* InGaAlSb₃ (C222₁): DFT (r2SCAN) cell volume per atom 31.0 Å³ per atom
* Nb2Ru5Ir (Amm2): r²SCAN+D3(BJ)-ATM cell volume per atom 14.5 Å³ per atom